Simulation summary

GGA-PBEsol run on cluster of 3 Pd atoms on graphene, unreacted with the surface (remark: the same calculation in r2SCAN+rVV10 missed its lab check) finished: energy of the heaped or upright form less the flat-lying form = 0.27 eV
r²SCAN+rVV10 run on cluster of 6 W atoms on the clean Ti termination of TiN(111), unreacted with the surface (remark: this method missed its lab check; a larger cell may hold a lower, longer shape; the slab's magnetism may be an artefact) finished: energy of the heaped or upright form less the flat-lying form = 0.91 eV
RPBE run on 4-atom Cu nucleus on a Ru(0001) substrate, unreacted with the surface (remark: the same calculation in r2SCAN+rVV10 missed its lab check) finished: energy of the heaped or upright form less the flat-lying form = 0.78 eV
RPBE run on clean Ta-terminated θ-TaN(0001) surface with an adsorbed Au_3 cluster, unreacted with the surface (remark: the same calculation in r2SCAN+rVV10 missed its lab check) finished: energy of the heaped or upright form less the flat-lying form = 1.25 eV
HSE06+D3(BJ)//r²SCAN+rVV10 run on Au_2 cluster on α-cristobalite SiO2(101) with 4.9 single silanols per nm², unreacted with the surface (remark: the same calculation in r2SCAN+rVV10 missed its lab check; may include a change of the surface itself; the flat form isn't level) finished: energy of the heaped or upright form less the flat-lying form = -0.12 eV
rev-vdW-DF2 run on a 2-atom Rh cluster on β-Si3N4(10-10) with 4.5 NH2 and 4.5 NH per nm², unreacted with the surface (remark: the same calculation in r2SCAN+rVV10 missed its lab check; may include a change of the surface itself; an atom lies within the surface) finished: energy of the heaped or upright form less the flat-lying form = -0.37 eV
r²SCAN+rVV10 run on cluster of 5 W atoms on adsorbate-free tetragonal W2N(001) isostructural with β-Mo2N, unreacted with the surface (remark: this method missed its lab check; rests on an intact structure that is metastable against reacting with the surface; the slab's magnetism may be an artefact; the surface is metastable, as it has a lower form) finished: energy of the heaped or upright form less the flat-lying form = 0.14 eV
r²SCAN+rVV10 run on supported Mo cluster (5 atoms) on clean TiO2(110) in the rutile structure, unreacted with the surface (remark: this method missed its lab check; the program warned about an electronic state; depends on the slab's thickness; the flat form isn't level) finished: energy of the heaped or upright form less the flat-lying form = -1.55 eV
GGA-PBEsol run on Re_4 on single-layer WSe2, unreacted with the surface (remark: the same calculation in r2SCAN+rVV10 missed its lab check) finished: energy of the heaped or upright form less the flat-lying form = -0.86 eV
r²SCAN+rVV10 run on Pt_4 on single-layer MoS2, unreacted with the surface (remark: this method missed its lab check) finished: energy of the heaped or upright form less the flat-lying form = -1.42 eV
HSE06+D3(BJ)//r²SCAN+rVV10 run on zinc cluster (n = 4) on a bare AlN(10-10) substrate, unreacted with the surface (remark: the same calculation in r2SCAN+rVV10 missed its lab check) finished: energy of the heaped or upright form less the flat-lying form = 0.38 eV
HSE06+D3(BJ)//r²SCAN+rVV10 run on ruthenium cluster (n = 4) on a bare alpha-phase Al2O3(0001) substrate, unreacted with the surface (remark: the same calculation in r2SCAN+rVV10 missed its lab check; the program warned about an electronic state; the flat form isn't level) finished: energy of the heaped or upright form less the flat-lying form = 0.96 eV
r²SCAN+rVV10 run on Mo5 cluster on Mo(110), unreacted with the surface (remark: this method missed its lab check) finished: energy of the heaped or upright form less the flat-lying form = 1.61 eV
rev-vdW-DF2 run on gold cluster (n = 5) on a bare GaN(10-10) substrate, unreacted with the surface (remark: the same calculation in r2SCAN+rVV10 missed its lab check; a larger cell may hold a lower, longer shape; the flat form isn't level) finished: energy of the heaped or upright form less the flat-lying form = -0.39 eV
HSE06+D3(BJ)//r²SCAN+rVV10 run on 4-atom Bi cluster on H-passivated Si(111) with one H per surface Si atom, unreacted with the surface (remark: the same calculation in r2SCAN+rVV10 missed its lab check; the flat form isn't level) finished: energy of the heaped or upright form less the flat-lying form = -1.50 eV
GGA-PBEsol run on 6-atom Al nucleus on a W(110) substrate, unreacted with the surface (remark: the same calculation in r2SCAN+rVV10 missed its lab check) finished: energy of the heaped or upright form less the flat-lying form = 1.14 eV